Relaxed structures from a DFT study of Ta on Zr's site in HfZrO4 (P21)

They can include metastable forms and reference structures, such as a clean host or a free molecule. Learned potentials proposed many of the starting structures, and made any amorphous part.

A periodic cell (Hf32O128TaZr31, charge -3), relaxed in r2SCAN with forces of up to 0.15 eV/Å left:
192
Lattice="10.1016 -10.1551 -0.0009 -10.1016 -10.1551 0.0009 -10.097 0 -10.5312" pbc="T T T"
Hf -16.571 -7.852 -10.476
Hf -13.95 -10.176 -10.394
Hf -8.914 -10.129 -10.364
Hf -13.996 -5.126 -10.355
Hf -13.951 -15.231 -10.337
Hf -8.937 -15.15 -10.314
Hf -19.034 -10.157 -10.328
Hf -3.85 -10.164 -10.347
Hf -8.911 -5.058 -10.334
O -2.88 -11.981 -9.853
O -7.948 -1.942 -9.898
O -12.947 -11.98 -9.834
O -7.893 -11.896 -9.838
O -12.905 -6.878 -9.813
O -7.878 -6.875 -9.814
O -2.809 -6.867 -9.82
O -7.699 -16.627 -9.622
O -5.248 -13.989 -9.365
O -10.325 -13.936 -9.317
O -15.228 -8.951 -9.34
O -10.269 -8.859 -9.32
O -5.237 -8.889 -9.331
O -0.258 -8.891 -9.28
O -10.294 -3.807 -9.325
O -5.235 -3.819 -9.333
O -15.345 -11.449 -9.166
O -0.269 -11.448 -9.18
O -10.162 -16.537 -9.132
O -5.159 -16.54 -9.059
O -10.292 -11.388 -9.139
O -5.236 -11.432 -9.111
O -5.212 -6.352 -9.113
O -10.258 -6.335 -9.1
O -12.982 -14.541 -8.588
O -2.875 -14.526 -8.602
O -7.935 -14.328 -8.604
O -12.946 -9.461 -8.62
O -2.894 -9.468 -8.592
O -7.931 -9.435 -8.595
O -7.948 -4.391 -8.575
Ta -8.588 -18.08 -8.417
O 1.831 -10.008 -8.361
Zr -13.967 -12.686 -8.06
Zr -3.862 -12.714 -8.061
Zr -3.846 -7.621 -8.058
Zr -8.898 -2.459 -8.09
Zr -8.932 -12.615 -8.046
Zr -13.945 -7.627 -8.043
Zr -8.9 -7.592 -8.048
Zr -6.341 -15.302 -7.79
Zr -16.376 -10.116 -7.805
Zr -11.228 -15.277 -7.72
Zr -11.275 -10.124 -7.718
Zr -6.219 -10.14 -7.721
Zr -1.117 -10.1 -7.716
Zr -6.228 -5.059 -7.722
Zr -11.266 -5.043 -7.73
O -12.255 -11.963 -7.191
O -2.159 -11.99 -7.19
O -7.223 -11.926 -7.165
O -12.242 -6.892 -7.17
O -7.19 -6.91 -7.171
O -2.166 -6.925 -7.187
O -7.152 -1.936 -7.2
O -7.325 -17.02 -7.112
O -4.901 -13.981 -6.701
O -9.921 -13.911 -6.68
O -14.959 -8.865 -6.653
O -9.907 -8.859 -6.653
O -4.857 -8.88 -6.658
O 0.243 -8.806 -6.661
O -9.899 -3.776 -6.669
O -4.859 -3.804 -6.666
O -14.945 -11.404 -6.48
O -4.845 -11.423 -6.46
O 0.189 -11.395 -6.463
O -4.843 -6.342 -6.451
O -4.883 -16.504 -6.441
O -9.912 -11.383 -6.447
O -9.889 -6.325 -6.444
O 0.038 -6.212 -6.309
O -7.265 -14.47 -5.963
O -2.202 -14.483 -5.961
O -12.302 -9.389 -5.959
O -2.177 -9.416 -5.966
O 2.881 -9.421 -5.962
O -2.217 -4.306 -5.973
O -7.243 -9.395 -5.945
O -7.222 -4.372 -5.935
Hf -6.242 -17.769 -5.452
Hf -6.223 -12.705 -5.457
Hf -1.163 -12.681 -5.45
Hf -11.281 -12.691 -5.441
Hf -11.261 -7.598 -5.422
Hf -6.206 -7.603 -5.416
Hf -1.149 -7.596 -5.424
Hf -6.21 -2.534 -5.445
Hf -8.926 -15.229 -5.087
Hf -3.894 -15.235 -5.116
Hf -3.852 -10.15 -5.094
Hf -13.994 -10.137 -5.108
Hf -8.915 -10.142 -5.072
Hf 1.177 -10.109 -5.126
Hf -8.911 -5.062 -5.079
Hf -3.861 -5.075 -5.084
O -2.84 -17.022 -4.56
O -2.833 -11.951 -4.563
O 2.204 -11.955 -4.586
O -7.893 -11.942 -4.565
O -2.852 -1.786 -4.568
O -7.888 -6.879 -4.53
O -2.841 -6.858 -4.542
O 2.211 -6.863 -4.525
O -5.234 -13.958 -4.078
O -0.188 -13.949 -4.069
O -10.288 -8.872 -4.056
O -5.227 -8.883 -4.065
O -0.185 -8.87 -4.053
O 4.857 -8.868 -4.057
O -5.236 -3.808 -4.059
O -0.194 -3.799 -4.064
O -10.284 -11.412 -3.868
O -5.211 -11.43 -3.878
O -0.165 -11.409 -3.869
O 4.87 -11.409 -3.867
O -5.216 -16.494 -3.843
O -0.174 -16.488 -3.849
O -5.251 -6.353 -3.848
O -0.157 -6.345 -3.778
O 2.166 -9.441 -3.351
O -2.89 -19.594 -3.343
O -7.94 -14.524 -3.317
O -2.885 -14.53 -3.346
O 2.162 -14.539 -3.324
O -7.937 -9.452 -3.301
O -2.881 -9.455 -3.338
O -2.881 -4.357 -3.335
Zr -3.849 -17.754 -2.786
Zr -8.918 -12.68 -2.793
Zr -3.854 -12.693 -2.804
Zr 1.207 -12.674 -2.807
Zr -8.908 -7.594 -2.766
Zr 1.201 -7.597 -2.775
Zr -3.88 -2.53 -2.799
Zr -3.896 -7.601 -2.745
Zr -6.229 -15.222 -2.464
Zr -1.175 -15.212 -2.462
Zr -6.197 -10.178 -2.474
Zr -11.282 -10.143 -2.458
Zr -1.165 -10.134 -2.478
Zr 3.877 -10.127 -2.469
Zr -6.228 -5.116 -2.395
Zr -1.185 -5.074 -2.446
O -7.16 -12.071 -1.971
O -2.133 -17.055 -1.911
O -2.144 -11.981 -1.929
O 2.897 -11.952 -1.929
O -2.14 -6.927 -1.911
O 2.918 -6.909 -1.908
O -2.171 -1.826 -1.923
O -7.239 -6.969 -1.796
O -4.855 -13.976 -1.406
O 0.166 -13.924 -1.411
O -9.928 -8.866 -1.4
O -4.858 -8.921 -1.404
O 0.198 -8.876 -1.397
O 5.244 -8.876 -1.398
O -4.887 -3.793 -1.409
O 0.184 -3.806 -1.393
O -4.83 -16.501 -1.181
O 0.226 -16.459 -1.178
O -4.813 -11.457 -1.229
O -9.914 -11.416 -1.236
O 0.208 -11.401 -1.203
O 5.241 -11.409 -1.197
O -4.811 -6.326 -1.226
O 0.211 -6.338 -1.156
O -2.197 -14.48 -0.701
O 2.817 -14.422 -0.722
O -2.168 -9.422 -0.697
O 2.855 -9.388 -0.702
O 7.905 -9.408 -0.691
O -2.213 -4.353 -0.69
O 2.88 -4.383 -0.68
O -7.145 -9.707 -0.645
Hf -6.218 -12.703 -0.184
Hf -1.168 -12.673 -0.179
Hf 3.877 -12.684 -0.16
Hf -1.16 -7.609 -0.157
Hf 3.898 -7.604 -0.159
Hf -1.178 -2.536 -0.168
Hf -1.117 -17.748 -0.142

A periodic cell (Hf16O64TaZr15, charge -2, atomic moments summing to 0.8 μB), relaxed in r2SCAN with forces of up to 0.13 eV/Å left:
96
Lattice="-0.0046 0 10.5321 10.0993 0 5.2652 -0.0023 10.1551 5.266" pbc="T T T"
O 2.146 0.691 1.945
Ta 1.148 2.453 2.292
Zr 3.854 0.004 2.806
O 2.85 3.192 3.337
O 0.218 1.3 3.917
O 5.222 1.27 3.876
O 0.168 6.395 3.856
O 0.142 3.871 4.075
O 2.864 0.71 4.598
O 7.859 0.747 4.566
O 2.816 5.82 4.553
Hf 3.834 2.535 5.073
Hf 1.142 0.04 5.435
Hf 1.143 5.086 5.418
Hf 6.203 0.011 5.453
O 2.175 3.282 5.974
O 7.243 3.281 5.971
O 2.204 8.388 5.973
O 4.842 6.356 6.448
O 4.81 1.285 6.478
O 9.661 1.181 6.566
O 4.851 3.822 6.677
O 2.119 0.725 7.204
O 7.115 0.675 7.232
O 2.15 5.801 7.176
O 7.19 5.789 7.186
Zr 6.221 2.542 7.721
Zr 1.179 7.641 7.712
Zr 6.22 7.627 7.731
Zr 1.168 2.573 7.753
Zr 3.844 0.039 8.083
Zr 8.901 0.023 8.113
Zr 3.852 5.103 8.062
Zr 8.919 5.093 8.062
O 2.881 3.268 8.619
O 7.914 3.261 8.609
O 2.891 8.317 8.603
O 7.929 8.331 8.603
O 0.129 1.301 9.133
O 0.156 6.378 9.123
O 5.221 6.351 9.111
O 5.223 1.283 9.153
O 0.23 3.85 9.33
O 0.184 8.902 9.331
O 5.241 8.882 9.341
O 5.225 3.824 9.35
O 2.831 0.796 9.827
O 7.876 0.77 9.85
O 7.89 5.836 9.827
O 2.824 5.87 9.803
Hf 8.942 2.569 10.347
Hf 3.863 2.569 10.384
Hf 3.854 7.632 10.368
Hf 8.922 7.65 10.365
Hf 6.192 0.018 10.706
Hf 1.123 0.114 10.748
Hf 1.173 5.134 10.728
Hf 6.229 5.082 10.705
O 7.274 3.293 11.25
O 2.177 8.396 11.224
O 7.225 8.352 11.229
O 2.372 3.555 11.314
O 4.826 1.289 11.745
O 4.844 6.343 11.696
O 9.89 6.356 11.721
O 9.868 1.303 11.758
O 9.916 3.829 11.949
O 4.834 8.888 11.946
O 9.897 8.871 11.935
O 4.943 3.816 11.964
O 7.17 0.705 12.461
O 7.209 5.799 12.456
O 2.145 5.93 12.454
Zr 6.247 2.549 13.029
Zr 6.192 7.611 13.003
Zr 1.151 7.699 13.008
Zr 8.884 0.03 13.343
Zr 3.757 5 13.283
Zr 8.913 5.099 13.338
O 7.948 3.269 13.899
O 7.908 8.312 13.88
O 2.864 8.372 13.887
O 5.186 6.323 14.36
O 5.214 3.796 14.607
O 0.165 8.942 14.598
O 5.222 8.889 14.605
O 7.874 5.829 15.101
Hf 3.84 7.611 15.611
Hf 8.904 7.633 15.62
Hf 8.988 2.552 15.659
Hf 6.197 5.066 15.961
O 7.233 8.371 16.497
O 9.869 6.381 17.01
O 9.886 3.833 17.149
O 4.857 8.891 17.199
O 9.881 8.925 17.188

A periodic cell (Hf16O64TaZr15, charge -2, net moment 1 μB), relaxed in HSE06:
96
Lattice="-0.0046 0 10.5321 10.0993 0 5.2652 -0.0023 10.1551 5.266" pbc="T T T"
Ta 1.736 2.018 2.469
Zr 3.856 0.024 2.71
O 2.834 3.385 3.404
O 0.189 6.402 3.841
O 0.212 1.322 3.854
O 5.252 1.301 3.874
O 0.046 3.945 4.191
O 2.741 0.898 4.425
O 7.941 0.728 4.588
O 2.887 5.805 4.57
Hf 3.891 2.585 5.088
Hf 6.228 0.015 5.424
Hf 1.147 0.058 5.427
Hf 1.179 5.112 5.447
O 2.106 8.168 5.851
O 7.179 3.232 5.958
O 2.207 3.3 6.011
O 4.836 1.268 6.455
O 10.028 1.327 6.507
O 4.867 6.342 6.475
O 4.85 3.814 6.712
O 2.18 0.732 7.188
O 7.238 0.727 7.189
O 2.158 5.779 7.241
O 7.223 5.796 7.204
O 1.851 10.112 7.397
Zr 6.217 7.612 7.734
Zr 1.213 7.715 7.703
Zr 6.208 2.547 7.751
Zr 1.186 2.58 7.751
Zr 8.974 0.066 8.04
Zr 3.875 0.003 8.059
Zr 3.831 5.068 8.121
Zr 8.958 5.054 8.074
O 7.888 3.262 8.612
O 2.958 8.181 8.6
O 7.911 8.363 8.594
O 2.873 3.208 8.691
O 0.191 1.302 9.132
O 5.215 1.26 9.102
O 5.224 6.343 9.122
O 0.187 6.4 9.118
O 0.228 3.834 9.317
O 0.183 8.928 9.312
O 5.23 8.914 9.321
O 5.222 3.792 9.378
O 7.943 0.747 9.807
O 7.871 5.847 9.829
O 2.888 0.642 9.918
O 2.871 5.747 9.889
Hf 8.901 7.617 10.342
Hf 8.94 2.583 10.356
Hf 3.871 7.604 10.361
Hf 3.819 2.478 10.486
Hf 6.225 5.066 10.706
Hf 1.133 5.074 10.775
O 7.195 8.332 11.213
O 2.201 8.426 11.204
O 7.26 3.298 11.265
O 2.144 3.275 11.39
O 4.994 1.23 11.692
O 9.919 1.317 11.749
O 4.876 6.343 11.742
O 9.904 6.366 11.742
O 4.868 8.899 11.945
O 9.796 8.887 11.864
O 4.866 3.787 11.994
O 9.933 3.833 12
O 7.259 0.726 12.456
O 7.234 5.804 12.474
O 2.182 5.876 12.457
Zr 6.253 2.543 13.021
Zr 6.249 7.632 12.99
Zr 1.173 7.669 12.981
Zr 8.924 0.04 13.344
Zr 3.853 5.108 13.337
Zr 8.946 5.116 13.339
O 2.897 8.338 13.845
O 7.938 3.279 13.904
O 7.927 8.369 13.869
O 5.236 6.364 14.384
O 0.173 8.91 14.543
O 5.236 3.839 14.604
O 5.256 8.89 14.561
O 7.914 5.836 15.103
Hf 3.887 7.603 15.613
Hf 8.937 7.642 15.607
Hf 8.96 2.586 15.675
Hf 6.275 10.131 15.925
Hf 6.244 5.077 15.993
Hf 1.138 10.1 15.961
O 7.241 8.339 16.506
O 9.938 6.435 17.014
O 9.721 3.948 17.073
O 4.852 8.87 17.155
O 9.91 8.946 17.186

A periodic cell (Hf16O64TaZr15, charge -3), relaxed in HSE06 with forces of up to 0.22 eV/Å left:
96
Lattice="-0.0046 0 10.5321 10.0993 0 5.2652 -0.0023 10.1551 5.266" pbc="T T T"
Ta 1.736 2.011 2.375
Zr 3.837 0.025 2.711
O 2.84 3.351 3.403
O 0.19 6.419 3.847
O 0.222 1.337 3.852
O 5.251 1.299 3.867
O 0.053 3.962 4.192
O 2.771 0.873 4.455
O 7.941 0.741 4.584
O 2.89 5.788 4.574
Hf 3.888 2.581 5.082
Hf 6.239 0.017 5.42
Hf 1.153 0.073 5.422
Hf 1.186 5.12 5.458
O 2.123 8.169 5.863
O 7.168 3.234 5.96
O 2.203 3.297 6.017
O 4.847 1.264 6.452
O 9.989 1.348 6.53
O 4.869 6.342 6.468
O 4.828 3.808 6.7
O 2.18 0.733 7.191
O 7.236 0.716 7.191
O 7.217 5.801 7.203
O 2.156 5.76 7.254
O 1.799 10.072 7.483
Zr 6.211 7.62 7.729
Zr 1.217 7.725 7.708
Zr 1.183 2.588 7.756
Zr 6.191 2.555 7.769
Zr 8.978 0.073 8.038
Zr 3.842 5.044 8.148
Zr 8.948 5.069 8.083
O 7.906 3.255 8.603
O 2.974 8.168 8.594
O 7.917 8.368 8.589
O 2.854 3.171 8.748
O 5.227 1.241 9.1
O 0.198 1.33 9.144
O 0.179 6.421 9.119
O 5.214 6.356 9.115
O 5.268 3.819 9.309
O 0.226 3.858 9.323
O 0.172 8.935 9.322
O 5.244 8.914 9.313
O 2.949 0.47 9.843
O 7.951 0.745 9.807
O 7.868 5.852 9.832
O 2.864 5.768 9.886
Hf 8.951 2.588 10.345
Hf 8.919 7.636 10.336
Hf 3.876 7.605 10.36
Hf 3.629 2.308 10.576
Hf 6.208 5.035 10.685
Hf 1.127 5.115 10.786
O 7.208 8.335 11.208
O 2.201 8.44 11.194
O 7.267 3.288 11.255
O 2.155 3.44 11.478
O 4.99 1.214 11.706
O 4.876 6.324 11.727
O 9.909 6.379 11.746
O 9.923 1.331 11.752
O 4.883 8.879 11.923
O 9.801 8.896 11.862
O 4.872 3.771 11.996
O 9.93 3.845 12
O 7.265 0.724 12.448
O 7.237 5.794 12.47
O 2.176 5.92 12.467
Zr 6.25 2.543 13.011
Zr 6.258 7.611 12.98
Zr 1.171 7.7 12.99
Zr 3.831 5.084 13.314
Zr 8.946 5.125 13.34
Zr 3.895 10.138 13.294
Zr 8.938 0.054 13.352
O 2.929 8.286 13.81
O 7.937 3.286 13.902
O 7.93 8.357 13.86
O 5.229 6.344 14.367
O 0.188 8.939 14.538
O 5.282 8.868 14.545
O 5.236 3.831 14.603
O 7.908 5.841 15.106
Hf 3.89 7.602 15.595
Hf 8.929 7.656 15.609
Hf 8.955 2.604 15.677
Hf 6.269 10.139 15.912
Hf 6.234 5.074 15.988
Hf 1.187 10.144 16.025
O 7.234 8.343 16.501
O 9.925 6.461 17.027
O 9.695 3.981 17.062
O 4.848 8.869 17.145
O 9.906 8.967 17.18

A periodic cell (Hf16O64TaZr15, charge -2, net moment 1 μB), relaxed in DD-RSH-CAM with forces of up to 0.12 eV/Å left:
96
Lattice="-0.0046 0 10.5321 10.0993 0 5.2652 -0.0023 10.1551 5.266" pbc="T T T"
Ta 1.738 2.027 2.474
Zr 3.857 0.017 2.717
O 2.825 3.401 3.421
O 0.195 1.307 3.838
O 0.17 6.393 3.815
O 5.244 1.293 3.859
O 0.02 3.947 4.213
O 2.721 0.916 4.412
O 7.926 0.749 4.574
O 2.869 5.826 4.554
Hf 3.885 2.571 5.089
Hf 1.151 0.046 5.423
Hf 6.235 0.002 5.424
Hf 1.187 5.094 5.446
O 2.122 8.184 5.866
O 2.224 3.317 6.029
O 7.196 3.251 5.975
O 4.855 1.26 6.438
O 10.041 1.316 6.487
O 4.887 6.336 6.452
O 4.867 3.806 6.734
O 7.26 0.75 7.176
O 2.2 0.756 7.174
O 2.179 5.799 7.227
O 7.243 5.819 7.187
O 1.866 10.134 7.384
Zr 6.223 7.598 7.734
Zr 1.217 7.696 7.702
Zr 6.212 2.533 7.752
Zr 1.189 2.565 7.755
Zr 8.973 0.051 8.04
Zr 8.948 5.041 8.071
Zr 3.826 5.052 8.118
O 7.864 3.284 8.627
O 2.934 8.208 8.617
O 7.889 8.383 8.611
O 2.853 3.23 8.705
O 0.174 1.291 9.112
O 5.197 1.254 9.079
O 5.204 6.337 9.096
O 0.166 6.391 9.088
O 0.21 3.825 9.334
O 0.174 8.918 9.324
O 5.215 8.907 9.341
O 5.206 3.787 9.398
O 7.921 0.764 9.79
O 7.85 5.868 9.814
O 2.868 0.67 9.909
O 2.855 5.765 9.872
Hf 8.898 7.603 10.348
Hf 8.932 2.566 10.358
Hf 3.862 7.593 10.36
Hf 3.822 2.473 10.488
Hf 6.23 5.056 10.704
Hf 1.142 5.057 10.771
O 2.218 8.444 11.221
O 7.213 8.352 11.23
O 7.277 3.316 11.281
O 2.168 3.293 11.399
O 5.006 1.223 11.677
O 9.936 1.309 11.731
O 4.893 6.337 11.721
O 9.922 6.351 11.718
O 9.814 8.871 11.887
O 4.888 3.783 12.015
O 9.952 3.823 12.022
O 4.883 8.892 11.968
O 7.28 0.75 12.443
O 2.204 5.894 12.443
O 7.255 5.829 12.459
Zr 6.257 2.53 13.025
Zr 6.252 7.621 12.992
Zr 1.175 7.653 12.983
Zr 8.918 0.025 13.344
Zr 3.849 5.092 13.335
Zr 8.94 5.1 13.333
Zr 3.867 10.146 13.323
O 7.918 3.301 13.919
O 2.872 8.363 13.86
O 7.905 8.393 13.884
O 5.217 6.358 14.359
O 5.22 3.832 14.627
O 0.154 8.898 14.563
O 5.238 8.884 14.58
O 7.897 5.854 15.087
Hf 3.884 7.591 15.614
Hf 8.935 7.629 15.604
Hf 8.956 2.576 15.679
Hf 6.278 10.118 15.924
Hf 6.25 5.065 15.99
Hf 1.14 10.084 15.96
O 7.262 8.358 16.521
O 9.961 6.43 16.987
O 9.735 3.942 17.089
O 4.869 8.862 17.178
O 9.928 8.94 17.207

A periodic cell (Hf16O64TaZr15, charge -3), relaxed in DD-RSH-CAM:
96
Lattice="-0.0046 0 10.5321 10.0993 0 5.2652 -0.0023 10.1551 5.266" pbc="T T T"
Ta 1.737 2.011 2.381
Zr 3.839 0.015 2.713
O 2.834 3.357 3.415
O 0.205 1.325 3.842
O 0.169 6.414 3.819
O 5.238 1.294 3.851
O 0.026 3.963 4.218
O 2.759 0.884 4.443
O 7.924 0.761 4.568
O 2.872 5.8 4.556
Hf 3.883 2.57 5.087
Hf 6.244 0.004 5.419
Hf 1.155 0.061 5.419
Hf 1.192 5.103 5.461
O 2.14 8.184 5.876
O 2.218 3.312 6.032
O 7.182 3.25 5.978
O 4.862 1.256 6.438
O 4.892 6.337 6.442
O 9.995 1.333 6.516
O 4.842 3.8 6.722
O 7.253 0.738 7.179
O 2.2 0.758 7.176
O 2.176 5.785 7.243
O 7.238 5.82 7.193
O 1.809 10.088 7.476
Zr 6.216 7.609 7.73
Zr 1.222 7.716 7.707
Zr 6.194 2.544 7.775
Zr 1.183 2.573 7.76
Zr 8.975 0.065 8.035
Zr 3.835 5.03 8.147
Zr 8.943 5.053 8.082
O 7.886 3.276 8.618
O 2.954 8.193 8.609
O 7.898 8.391 8.601
O 2.834 3.193 8.757
O 5.216 1.228 9.078
O 0.18 1.322 9.125
O 5.194 6.349 9.088
O 0.16 6.415 9.092
O 0.213 3.85 9.343
O 5.251 3.812 9.328
O 0.161 8.93 9.332
O 5.229 8.908 9.33
O 2.932 0.493 9.823
O 7.931 0.761 9.794
O 7.848 5.869 9.816
O 2.848 5.779 9.873
Hf 8.942 2.571 10.349
Hf 8.916 7.625 10.338
Hf 3.87 7.596 10.358
Hf 3.638 2.302 10.565
Hf 6.215 5.024 10.684
Hf 1.136 5.096 10.787
O 7.225 8.354 11.222
O 2.217 8.456 11.209
O 7.286 3.306 11.274
O 2.186 3.446 11.493
O 4.998 1.21 11.69
O 9.937 1.325 11.737
O 4.895 6.32 11.704
O 9.926 6.367 11.72
O 4.897 8.869 11.943
O 9.815 8.88 11.881
O 4.898 3.771 12.021
O 9.948 3.836 12.027
O 7.283 0.75 12.437
O 7.26 5.821 12.458
O 2.195 5.937 12.455
Zr 6.255 2.531 13.018
Zr 6.26 7.603 12.983
Zr 1.171 7.688 12.993
Zr 3.824 5.069 13.307
Zr 8.943 5.115 13.335
Zr 3.888 10.127 13.288
Zr 8.932 0.042 13.351
O 2.908 8.308 13.822
O 7.918 3.311 13.918
O 7.91 8.384 13.873
O 5.211 6.336 14.338
O 5.219 3.827 14.626
O 0.169 8.933 14.556
O 5.264 8.86 14.563
O 7.893 5.857 15.092
Hf 3.887 7.586 15.592
Hf 8.925 7.644 15.605
Hf 8.952 2.596 15.684
Hf 6.27 10.126 15.912
Hf 6.241 5.062 15.986
Hf 1.192 10.131 16.026
O 7.252 8.361 16.514
O 9.95 6.459 16.998
O 9.713 3.97 17.081
O 4.862 8.86 17.165
O 9.922 8.963 17.199
